Relaxed structures from a DFT study of the etch step (*O)2(*SiCl)SiCl + Cl2(g) → (*O)2SiCl2 + *SiCl2 (Cl2 breaking the Si-Si dimer bond; O inserted in two of its back bonds) on Si(100)-(2×1), with one Cl on each dimer atom

They can include metastable forms, forms that only their symmetry keeps from distorting, and reference structures, such as a clean host or a free molecule. Many lattices were held, and may come from another functional. Learned potentials proposed many of the starting structures, and made any amorphous part.

A slab (10 Cl, 16 H, 2 O and 56 Si atoms), relaxed in r2SCAN+rVV10 with the first 32 atoms held:
84
Lattice="10.8715 0 0 0 10.8715 0 0 0 27.5" pbc="T T F"
H 0.805 0.805 6.004
H 6.24 0.804 6
H 1.913 1.913 6.004
H 7.35 1.914 6
H 3.523 3.523 6.004
H 8.958 3.522 6
H 4.63 4.63 6.004
H 10.068 4.632 6
H 0.804 6.24 6
H 6.241 6.241 6.004
H 1.914 7.35 6
H 7.348 7.348 6.004
H 3.522 8.958 6
H 8.959 8.959 6.004
H 4.632 10.068 6
H 10.066 10.066 6.004
Si 0 0 6.927
Si 5.436 0 6.927
Si 2.718 2.718 6.927
Si 8.154 2.718 6.927
Si 0 5.436 6.927
Si 5.436 5.436 6.927
Si 2.718 8.154 6.927
Si 8.154 8.154 6.927
Si 4.077 1.359 8.286
Si 9.513 1.359 8.286
Si 1.359 4.077 8.286
Si 6.795 4.077 8.286
Si 4.077 6.795 8.286
Si 9.513 6.795 8.286
Si 1.359 9.513 8.286
Si 6.795 9.513 8.286
Si 8.128 0.025 9.64
Si 5.446 2.707 9.639
Si 10.852 2.736 9.641
Si 8.167 5.417 9.646
Si 2.698 5.455 9.637
Si 0.036 8.117 9.635
Si 5.419 8.174 9.64
Si 2.736 10.86 9.645
Si 1.363 1.373 10.939
Si 4.069 4.084 10.928
Si 6.783 6.793 10.939
Si 9.523 9.501 10.886
Si 6.781 1.374 11.063
Si 9.504 4.066 11.066
Si 1.373 6.78 11.079
Si 4.091 9.525 11.063
Si 8.173 8.159 12.223
Si 10.868 10.851 12.218
Si 2.72 2.747 12.272
Si 5.409 5.433 12.27
Si 2.744 8.159 12.45
Si 5.432 0.027 12.47
Si 8.129 2.722 12.47
Si 10.869 5.412 12.457
Si 9.495 1.205 13.669
Si 3.997 1.438 13.74
Si 1.237 3.85 13.732
Si 6.717 4.156 13.741
Si 9.46 6.843 13.688
Si 4.301 6.916 13.722
Si 6.944 9.531 13.677
Si 1.312 9.564 13.683
Si 2.187 0.48 14.923
Si 0.358 2.048 14.885
Si 7.67 5.968 14.924
Si 6.097 7.792 14.887
Si 10.421 8.606 14.894
Si 8.718 10.308 14.941
Si 5.051 3.103 15.035
O 1.944 4.434 15.099
O 3.693 6.203 15.074
Si 3.42 4.733 15.685
Cl 5.876 2.273 16.731
Cl 10.732 2.653 16.788
Cl 0.107 8.054 16.794
Cl 5.497 8.261 16.796
Cl 2.688 0.012 16.86
Cl 8.119 5.482 16.871
Cl 8.328 10.71 16.916
Cl 3.353 4.829 17.7
Cl 1.911 1.978 19.841
Cl 3.879 1.751 19.982

A slab (10 Cl, 16 H, 2 O and 56 Si atoms), relaxed in r2SCAN+rVV10 with the first 32 atoms held:
84
Lattice="10.8715 0 0 0 10.8715 0 0 0 27.5" pbc="T T F"
H 0.805 0.805 6.004
H 6.24 0.804 6
H 1.913 1.913 6.004
H 7.35 1.914 6
H 3.523 3.523 6.004
H 8.958 3.522 6
H 4.63 4.63 6.004
H 10.068 4.632 6
H 0.804 6.24 6
H 6.241 6.241 6.004
H 1.914 7.35 6
H 7.348 7.348 6.004
H 3.522 8.958 6
H 8.959 8.959 6.004
H 4.632 10.068 6
H 10.066 10.066 6.004
Si 0 0 6.927
Si 5.436 0 6.927
Si 2.718 2.718 6.927
Si 8.154 2.718 6.927
Si 0 5.436 6.927
Si 5.436 5.436 6.927
Si 2.718 8.154 6.927
Si 8.154 8.154 6.927
Si 4.077 1.359 8.286
Si 9.513 1.359 8.286
Si 1.359 4.077 8.286
Si 6.795 4.077 8.286
Si 4.077 6.795 8.286
Si 9.513 6.795 8.286
Si 1.359 9.513 8.286
Si 6.795 9.513 8.286
Si 8.129 0.024 9.64
Si 5.446 2.706 9.639
Si 10.852 2.736 9.641
Si 8.168 5.416 9.646
Si 2.698 5.455 9.637
Si 0.036 8.117 9.636
Si 5.419 8.174 9.64
Si 2.736 10.861 9.645
Si 1.362 1.373 10.941
Si 4.068 4.083 10.928
Si 6.785 6.793 10.936
Si 9.524 9.501 10.889
Si 6.781 1.373 11.063
Si 9.506 4.065 11.067
Si 1.374 6.781 11.08
Si 4.091 9.526 11.061
Si 8.173 8.157 12.224
Si 10.867 10.852 12.223
Si 2.719 2.747 12.275
Si 5.41 5.434 12.265
Si 2.744 8.163 12.448
Si 5.432 0.025 12.471
Si 8.129 2.722 12.469
Si 0 5.411 12.461
Si 9.489 1.203 13.675
Si 3.998 1.437 13.741
Si 1.236 3.847 13.739
Si 6.718 4.157 13.736
Si 9.462 6.843 13.69
Si 4.3 6.915 13.717
Si 6.941 9.526 13.678
Si 1.314 9.565 13.687
Si 2.188 0.48 14.929
Si 0.355 2.044 14.89
Si 7.672 5.966 14.925
Si 6.095 7.786 14.889
Si 10.422 8.607 14.895
Si 8.713 10.303 14.941
Si 5.055 3.103 15.032
O 1.944 4.415 15.113
O 3.676 6.199 15.058
Si 3.422 4.731 15.684
Cl 5.886 2.272 16.723
Cl 10.742 2.646 16.797
Cl 0.102 8.057 16.798
Cl 5.488 8.243 16.799
Cl 2.684 0.023 16.87
Cl 8.12 5.473 16.87
Cl 8.315 10.692 16.917
Cl 3.372 4.837 17.699
Cl 1.93 2.09 19.823
Cl 3.896 1.888 20.021

A slab (10 Cl, 16 H, 2 O and 56 Si atoms), relaxed in r2SCAN+rVV10 with the first 32 atoms held:
84
Lattice="10.8715 0 0 0 10.8715 0 0 0 27.5" pbc="T T F"
H 0.805 0.805 6.004
H 6.24 0.804 6
H 1.913 1.913 6.004
H 7.35 1.914 6
H 3.523 3.523 6.004
H 8.958 3.522 6
H 4.63 4.63 6.004
H 10.068 4.632 6
H 0.804 6.24 6
H 6.241 6.241 6.004
H 1.914 7.35 6
H 7.348 7.348 6.004
H 3.522 8.958 6
H 8.959 8.959 6.004
H 4.632 10.068 6
H 10.066 10.066 6.004
Si 0 0 6.927
Si 5.436 0 6.927
Si 2.718 2.718 6.927
Si 8.154 2.718 6.927
Si 0 5.436 6.927
Si 5.436 5.436 6.927
Si 2.718 8.154 6.927
Si 8.154 8.154 6.927
Si 4.077 1.359 8.286
Si 9.513 1.359 8.286
Si 1.359 4.077 8.286
Si 6.795 4.077 8.286
Si 4.077 6.795 8.286
Si 9.513 6.795 8.286
Si 1.359 9.513 8.286
Si 6.795 9.513 8.286
Si 8.127 0.025 9.64
Si 5.444 2.705 9.641
Si 10.853 2.736 9.645
Si 8.176 5.412 9.646
Si 2.698 5.453 9.637
Si 0.035 8.114 9.636
Si 5.419 8.175 9.637
Si 2.732 10.869 9.643
Si 1.361 1.377 10.95
Si 4.062 4.078 10.933
Si 6.789 6.791 10.925
Si 9.521 9.499 10.886
Si 4.093 9.54 11.049
Si 6.782 1.374 11.065
Si 9.514 4.065 11.078
Si 1.372 6.775 11.081
Si 8.17 8.152 12.219
Si 10.86 10.85 12.22
Si 2.713 2.75 12.296
Si 5.418 5.432 12.25
Si 2.745 8.177 12.42
Si 5.431 0.027 12.474
Si 8.13 2.72 12.472
Si 0.012 5.406 12.484
Si 9.476 1.19 13.677
Si 6.716 4.158 13.735
Si 9.456 6.841 13.688
Si 4.288 6.917 13.675
Si 6.926 9.507 13.674
Si 1.309 9.558 13.673
Si 3.997 1.435 13.754
Si 1.227 3.828 13.785
Si 2.184 0.46 14.924
Si 0.339 2.011 14.911
Si 7.667 5.964 14.926
O 3.56 6.178 14.945
Si 6.07 7.766 14.884
Si 10.419 8.602 14.89
Si 8.698 10.286 14.938
Si 5.054 3.111 15.04
O 1.927 4.324 15.2
Si 3.416 4.743 15.669
Cl 5.871 2.304 16.748
Cl 10.72 2.564 16.828
Cl 0.098 8.044 16.791
Cl 5.439 8.222 16.788
Cl 2.676 10.821 16.85
Cl 8.122 5.471 16.869
Cl 8.28 10.672 16.91
Cl 3.459 5.019 17.679
Cl 2.791 2.492 19.375
Cl 2.284 0.871 20.42

A slab (10 Cl, 16 H, 2 O and 56 Si atoms), relaxed in r2SCAN+rVV10 with the first 32 atoms held:
84
Lattice="10.8715 0 0 0 10.8715 0 0 0 27.5" pbc="T T F"
H 0.805 0.805 6.004
H 6.24 0.804 6
H 1.913 1.913 6.004
H 7.35 1.914 6
H 3.523 3.523 6.004
H 8.958 3.522 6
H 4.63 4.63 6.004
H 10.068 4.632 6
H 0.804 6.24 6
H 6.241 6.241 6.004
H 1.914 7.35 6
H 7.348 7.348 6.004
H 3.522 8.958 6
H 8.959 8.959 6.004
H 4.632 10.068 6
H 10.066 10.066 6.004
Si 0 0 6.927
Si 5.436 0 6.927
Si 2.718 2.718 6.927
Si 8.154 2.718 6.927
Si 0 5.436 6.927
Si 5.436 5.436 6.927
Si 2.718 8.154 6.927
Si 8.154 8.154 6.927
Si 4.077 1.359 8.286
Si 9.513 1.359 8.286
Si 1.359 4.077 8.286
Si 6.795 4.077 8.286
Si 4.077 6.795 8.286
Si 9.513 6.795 8.286
Si 1.359 9.513 8.286
Si 6.795 9.513 8.286
Si 8.135 0.016 9.64
Si 5.455 2.706 9.649
Si 10.852 2.746 9.625
Si 2.695 5.455 9.632
Si 0.027 8.118 9.641
Si 5.438 8.157 9.638
Si 2.735 10.866 9.617
Si 8.147 5.421 9.683
Si 1.338 1.353 10.899
Si 4.06 4.086 10.929
Si 9.5 9.482 10.912
Si 6.72 6.761 11.02
Si 4.133 9.566 10.994
Si 6.812 1.375 11.067
Si 9.55 4.081 11.074
Si 1.37 6.777 11.073
Si 10.841 0.006 12.211
Si 2.72 2.691 12.21
Si 8.169 8.114 12.262
Si 2.761 8.235 12.321
Si 5.266 5.435 12.398
Si 5.473 0.004 12.459
Si 8.183 2.729 12.453
Si 0.051 5.393 12.517
Si 1.351 9.595 13.589
Si 9.512 1.216 13.734
Si 4.014 1.421 13.676
Si 6.765 4.169 13.691
Si 6.912 9.453 13.719
Si 1.374 3.798 13.756
Si 9.494 6.835 13.753
Si 4.055 6.998 13.815
Si 10.508 8.662 14.845
Si 2.265 0.444 14.889
Si 0.445 2.009 14.942
O 2.478 4.312 14.914
Si 7.643 5.966 14.948
Si 5.978 7.716 14.946
Si 8.739 10.239 14.95
Si 5.443 2.76 14.984
O 2.907 6.777 15.014
Cl 6.61 1.363 15.924
Si 2.226 5.598 15.878
Cl 0.19 5.529 16.083
Cl 4.798 3.808 16.616
Cl 2.933 0.008 16.784
Cl 0.371 8.547 16.775
Cl 0.038 2.34 16.933
Cl 7.975 5.455 16.917
Cl 5.49 8.195 16.885
Cl 8.526 10.295 17.008
Cl 2.789 5.766 17.806

A slab (10 Cl, 16 H, 2 O and 56 Si atoms), relaxed in r2SCAN+rVV10 with the first 32 atoms held:
84
Lattice="10.8715 0 0 0 10.8715 0 0 0 27.5" pbc="T T F"
H 0.805 0.805 6.004
H 6.24 0.804 6
H 1.913 1.913 6.004
H 7.35 1.914 6
H 3.523 3.523 6.004
H 8.958 3.522 6
H 4.63 4.63 6.004
H 10.068 4.632 6
H 0.804 6.24 6
H 6.241 6.241 6.004
H 1.914 7.35 6
H 7.348 7.348 6.004
H 3.522 8.958 6
H 8.959 8.959 6.004
H 4.632 10.068 6
H 10.066 10.066 6.004
Si 0 0 6.927
Si 5.436 0 6.927
Si 2.718 2.718 6.927
Si 8.154 2.718 6.927
Si 0 5.436 6.927
Si 5.436 5.436 6.927
Si 2.718 8.154 6.927
Si 8.154 8.154 6.927
Si 4.077 1.359 8.286
Si 9.513 1.359 8.286
Si 1.359 4.077 8.286
Si 6.795 4.077 8.286
Si 4.077 6.795 8.286
Si 9.513 6.795 8.286
Si 1.359 9.513 8.286
Si 6.795 9.513 8.286
Si 2.735 0 9.604
Si 8.124 0.032 9.636
Si 10.839 2.747 9.645
Si 2.704 5.442 9.642
Si 0.036 8.115 9.632
Si 5.442 8.14 9.621
Si 5.451 2.72 9.657
Si 8.156 5.414 9.69
Si 1.349 1.353 10.901
Si 9.506 9.494 10.873
Si 4.136 9.555 10.948
Si 4.065 4.086 10.972
Si 6.717 6.75 11.011
Si 6.812 1.401 11.077
Si 9.521 4.065 11.125
Si 1.379 6.773 11.07
Si 10.82 0.019 12.186
Si 2.751 2.642 12.246
Si 8.188 8.112 12.198
Si 2.748 8.272 12.291
Si 5.256 5.479 12.436
Si 5.495 10.83 12.399
Si 0.086 5.372 12.522
Si 8.097 2.766 12.553
Si 1.285 9.567 13.558
Si 4.019 1.259 13.678
Si 9.561 1.277 13.722
Si 9.451 6.78 13.668
Si 7.002 9.498 13.653
Si 1.483 3.85 13.786
Si 4.106 7.141 13.795
Si 6.594 4.18 13.863
O 2.676 4.4 14.819
Si 10.455 8.558 14.779
Si 2.195 0.365 14.897
Si 6.052 7.839 14.932
Si 8.821 10.273 14.92
Si 0.496 2.081 14.953
Si 7.642 5.996 14.97
O 2.954 6.888 14.996
Si 5.303 2.58 15.115
Si 2.949 5.558 15.917
Cl 6.915 1.631 15.962
Cl 0.131 8.082 16.693
Cl 4.075 2.591 16.792
Cl 4.796 5.544 16.787
Cl 5.643 8.68 16.769
Cl 2.59 10.503 16.774
Cl 10.841 2.485 16.9
Cl 8.238 5.543 16.892
Cl 8.707 10.381 16.982
Cl 1.648 5.428 17.43

A slab (10 Cl, 16 H, 2 O and 56 Si atoms), relaxed in r2SCAN+rVV10 with the first 32 atoms held:
84
Lattice="10.8715 0 0 0 10.8715 0 0 0 27.5" pbc="T T F"
H 0.805 0.805 6.004
H 6.24 0.804 6
H 1.913 1.913 6.004
H 7.35 1.914 6
H 3.523 3.523 6.004
H 8.958 3.522 6
H 4.63 4.63 6.004
H 10.068 4.632 6
H 0.804 6.24 6
H 6.241 6.241 6.004
H 1.914 7.35 6
H 7.348 7.348 6.004
H 3.522 8.958 6
H 8.959 8.959 6.004
H 4.632 10.068 6
H 10.066 10.066 6.004
Si 0 0 6.927
Si 5.436 0 6.927
Si 2.718 2.718 6.927
Si 8.154 2.718 6.927
Si 0 5.436 6.927
Si 5.436 5.436 6.927
Si 2.718 8.154 6.927
Si 8.154 8.154 6.927
Si 4.077 1.359 8.286
Si 9.513 1.359 8.286
Si 1.359 4.077 8.286
Si 6.795 4.077 8.286
Si 4.077 6.795 8.286
Si 9.513 6.795 8.286
Si 1.359 9.513 8.286
Si 6.795 9.513 8.286
Si 8.121 0.029 9.636
Si 0.013 2.712 9.621
Si 8.154 5.419 9.604
Si 2.711 5.45 9.642
Si 0.037 8.117 9.633
Si 5.407 8.187 9.645
Si 5.433 2.703 9.657
Si 2.739 10.87 9.691
Si 9.469 4.018 10.947
Si 6.801 6.805 10.899
Si 9.53 9.519 10.873
Si 1.402 1.436 11.012
Si 4.067 4.088 10.972
Si 6.752 1.343 11.076
Si 1.38 6.775 11.07
Si 4.088 9.504 11.126
Si 5.511 5.404 12.245
Si 8.133 8.204 12.186
Si 0.042 10.836 12.199
Si 10.752 5.405 12.291
Si 8.195 2.659 12.399
Si 2.673 2.897 12.437
Si 2.78 8.068 12.523
Si 5.388 0.056 12.552
Si 9.456 6.867 13.559
Si 9.526 1.15 13.652
Si 6.892 4.134 13.677
Si 6.873 9.462 13.722
Si 1.371 9.572 13.672
Si 1.01 4.046 13.793
Si 4.302 6.669 13.787
Si 3.971 1.557 13.863
O 3.749 5.474 14.816
Si 10.462 8.567 14.782
Si 0.312 2.1 14.931
Si 7.785 5.957 14.898
Si 8.749 10.204 14.918
Si 2.156 0.51 14.973
O 1.261 5.197 14.995
Si 6.068 7.657 14.956
Si 5.571 2.851 15.112
Si 2.592 5.204 15.915
Cl 6.525 1.239 15.954
Cl 0.057 8.019 16.698
Cl 10.337 2.515 16.764
Cl 2.602 3.36 16.792
Cl 5.558 4.074 16.793
Cl 8.514 5.554 16.774
Cl 5.664 8.19 16.901
Cl 2.609 10.785 16.895
Cl 8.644 10.322 16.981
Cl 2.721 6.515 17.419

A slab (10 Cl, 16 H, 2 O and 56 Si atoms), relaxed in r2SCAN+rVV10 with the first 32 atoms held:
84
Lattice="10.8715 0 0 0 10.8715 0 0 0 27.5" pbc="T T F"
H 0.805 0.805 6.004
H 6.24 0.804 6
H 1.913 1.913 6.004
H 7.35 1.914 6
H 3.523 3.523 6.004
H 8.958 3.522 6
H 4.63 4.63 6.004
H 10.068 4.632 6
H 0.804 6.24 6
H 6.241 6.241 6.004
H 7.348 7.348 6.004
H 1.914 7.35 6
H 3.522 8.958 6
H 8.959 8.959 6.004
H 4.632 10.068 6
H 10.066 10.066 6.004
Si 0 0 6.927
Si 5.436 0 6.927
Si 2.718 2.718 6.927
Si 8.154 2.718 6.927
Si 0 5.436 6.927
Si 5.436 5.436 6.927
Si 2.718 8.154 6.927
Si 8.154 8.154 6.927
Si 4.077 1.359 8.286
Si 9.513 1.359 8.286
Si 1.359 4.077 8.286
Si 6.795 4.077 8.286
Si 4.077 6.795 8.286
Si 9.513 6.795 8.286
Si 1.359 9.513 8.286
Si 6.795 9.513 8.286
Si 8.138 0.018 9.641
Si 5.449 2.697 9.648
Si 10.869 2.716 9.638
Si 8.16 5.419 9.617
Si 2.701 5.457 9.633
Si 0.036 8.125 9.641
Si 5.409 8.174 9.626
Si 2.735 0.007 9.684
Si 4.069 4.091 10.93
Si 6.803 6.816 10.898
Si 9.542 9.524 10.912
Si 1.392 1.432 11.019
Si 9.461 4.021 10.994
Si 6.781 1.341 11.069
Si 1.38 6.783 11.073
Si 4.076 9.476 11.077
Si 5.466 5.432 12.209
Si 8.146 8.183 12.214
Si 10.792 5.393 12.323
Si 0.039 10.857 12.262
Si 2.719 2.886 12.398
Si 8.152 2.68 12.46
Si 2.763 8.101 12.519
Si 5.426 10.845 12.459
Si 9.433 6.803 13.591
Si 9.572 1.24 13.72
Si 3.983 1.392 13.699
Si 6.736 4.14 13.676
Si 6.939 9.512 13.738
Si 1.157 4.098 13.815
Si 4.36 6.778 13.758
Si 1.319 9.532 13.752
Si 10.365 8.518 14.847
Si 0.436 2.175 14.946
O 3.851 5.675 14.92
Si 7.711 5.89 14.891
Si 6.145 7.709 14.948
Si 2.185 0.51 14.952
Si 5.399 2.715 14.99
O 1.384 5.244 15.014
Si 8.788 10.285 14.953
Cl 6.799 1.539 15.917
Si 2.561 5.928 15.879
Cl 2.625 7.964 16.078
Cl 4.374 3.362 16.634
Cl 8.14 5.219 16.788
Cl 10.481 7.778 16.775
Cl 2.69 0.177 16.922
Cl 10.83 2.664 16.885
Cl 5.815 8.112 16.939
Cl 8.734 10.498 17.011
Cl 2.396 5.366 17.807
